At the r2SCAN+rVV10 shifted to the HSE06 gap level, orthorhombic Ba3SiSe5 (Pnma) shows an onset of direct absorption at 1 per μm of 3.27 eV, a calculated onset above band gap of 0.17 eV, an onset of direct absorption at 10 per μm of 3.82 eV, a direct absorption at 589 nm of 0.00 per μm and an efficiency of an ideal solar cell 0.5 μm thick by direct absorption of 2.3 %.

According to r2SCAN shifted to the HSE06 gap, β-oxovanadium(V) phosphate has an onset of direct absorption at 1 per μm of 3.37 eV, a calculated onset above band gap of 0.08 eV, an onset of direct absorption at 10 per μm of 3.66 eV, a direct absorption at 589 nm of 0.00 per μm and an efficiency of an ideal solar cell 0.5 μm thick by direct absorption of 1.8 %.

At the r2SCAN shifted to the HSE06 gap level, rhombohedral Cs2Mg(SeO3)2 (R-3m) shows an onset of direct absorption at 1 per μm of 6.02 eV, a calculated onset above band gap of 0.02 eV, an onset of direct absorption at 10 per μm of 6.03 eV, a direct absorption at 589 nm of 0.00 per μm and an efficiency of an ideal solar cell 0.5 μm thick by direct absorption of 0.0 %.

At the r2SCAN+rVV10 shifted to the HSE06 gap level, TlBaPS4 (P21/m) shows an onset of direct absorption at 1 per μm of 3.58 eV, a calculated onset above band gap of 0.58 eV, an onset of direct absorption at 10 per μm of 4.04 eV, a direct absorption at 589 nm of 0.00 per μm and an efficiency of an ideal solar cell 0.5 μm thick by direct absorption of 1.3 %.

According to r2SCAN shifted to the HSE06 gap, Ba4InSbO8 (Cmmm) has an onset of direct absorption at 1 per μm of 4.60 eV, a calculated onset above band gap of 0.39 eV, an onset of direct absorption at 10 per μm of 5.21 eV, a direct absorption at 589 nm of 0.00 per μm and an efficiency of an ideal solar cell 0.5 μm thick by direct absorption of 0.0 %.

According to r2SCAN shifted to the HSE06 gap, orthorhombic lithium triniobate (Cmcm) has an onset of direct absorption at 1 per μm of 4.39 eV, a calculated onset above band gap of 0.23 eV, an onset of direct absorption at 10 per μm of 4.76 eV, a direct absorption at 589 nm of 0.00 per μm and an efficiency of an ideal solar cell 0.5 μm thick by direct absorption of 0.0 %.

At the r2SCAN+U shifted to the HSE06 gap level, monoclinic Mn13Al4Sb2Si2O28 (C2/m) shows an onset of direct absorption at 1 per μm of 3.81 eV, a calculated onset above band gap of 0.93 eV, an onset of direct absorption at 10 per μm of 5.55 eV, a direct absorption at 589 nm of 0.00 per μm and an efficiency of an ideal solar cell 0.5 μm thick by direct absorption of 0.8 %.

According to r2SCAN shifted to the HSE06 gap, trigonal SrBiNbO6 (P-31c) has an onset of direct absorption at 1 per μm of 3.18 eV, a calculated onset above band gap of 0.18 eV, an onset of direct absorption at 10 per μm of 3.76 eV, a direct absorption at 589 nm of 0.00 per μm and an efficiency of an ideal solar cell 0.5 μm thick by direct absorption of 2.7 %.

At the r2SCAN+rVV10 shifted to the HSE06 gap level, triclinic C13H9Cl2N5 (P-1) shows an onset of direct absorption at 1 per μm of 4.21 eV, a calculated onset above band gap of 0.07 eV, an onset of direct absorption at 10 per μm of 4.42 eV, a direct absorption at 589 nm of 0.00 per μm and an efficiency of an ideal solar cell 0.5 μm thick by direct absorption of 0.0 %.

At the r2SCAN shifted to the HSE06 gap level, orthorhombic disodium selenate (Fddd) shows an onset of direct absorption at 1 per μm of 6.23 eV, a calculated onset above band gap of 0.58 eV, an onset of direct absorption at 10 per μm of 6.86 eV, a direct absorption at 589 nm of 0.00 per μm and an efficiency of an ideal solar cell 0.5 μm thick by direct absorption of 0.0 %.

At the r2SCAN shifted to the HSE06 gap level, PbGe(PO4)2 (C2/m) shows an onset of direct absorption at 1 per μm of 6.59 eV, a calculated onset above band gap of 0.46 eV, an onset of direct absorption at 10 per μm of 6.71 eV, a direct absorption at 589 nm of 0.00 per μm and an efficiency of an ideal solar cell 0.5 μm thick by direct absorption of 0.0 %.

According to r2SCAN+rVV10 shifted to the HSE06 gap, monoclinic PbBOF3 (P2_1/c) has an onset of direct absorption at 1 per μm of 6.77 eV, a calculated onset above band gap of 0.43 eV, an onset of direct absorption at 10 per μm of 6.95 eV, a direct absorption at 589 nm of 0.00 per μm and an efficiency of an ideal solar cell 0.5 μm thick by direct absorption of 0.0 %.

At the r2SCAN shifted to the HSE06 gap level, orthorhombic Ag2InF5 (Pnma) shows an onset of direct absorption at 1 per μm of 3.77 eV, a calculated onset above band gap of 0.97 eV, an onset of direct absorption at 10 per μm of 5.99 eV, a direct absorption at 589 nm of 0.00 per μm and an efficiency of an ideal solar cell 0.5 μm thick by direct absorption of 1.1 %.

According to r2SCAN shifted to the HSE06 gap, tetragonal AlTiNbO6 (P4_2nm) has an onset of direct absorption at 1 per μm of 4.21 eV, a calculated onset above band gap of 0.72 eV, an onset of direct absorption at 10 per μm of 4.36 eV, a direct absorption at 589 nm of 0.00 per μm and an efficiency of an ideal solar cell 0.5 μm thick by direct absorption of 0.1 %.

At the r2SCAN+U shifted to the HSE06 gap level, orthorhombic Cs2LiWF6 (Pmmn) shows an onset of direct absorption at 1 per μm of 5.48 eV, a calculated onset above band gap of 1.76 eV, an onset of direct absorption at 10 per μm of 8.34 eV, a direct absorption at 589 nm of 0.00 per μm and an efficiency of an ideal solar cell 0.5 μm thick by direct absorption of 0.0 %.

According to r2SCAN shifted to the HSE06 gap, rhombohedral ScIn2AlO6 (R3) has an onset of direct absorption at 1 per μm of 4.42 eV, a calculated onset above band gap of 0.20 eV, an onset of direct absorption at 10 per μm of 5.13 eV, a direct absorption at 589 nm of 0.00 per μm and an efficiency of an ideal solar cell 0.5 μm thick by direct absorption of 0.0 %.